Calculated properties

compound, symmetry, system, functional, result
ZnCuYLa, F-43m, cell parameters taken from LaYAgZn, PBEsol+SOC, softest optical mode frequency at q = 0 (negative if unstable) 60.50 cm⁻¹
BiSb3S2Te4, R3m, -, r2SCAN+D3(BJ)-ATM, orientationally averaged effective hole mass (harmonic average) 0.222 mₑ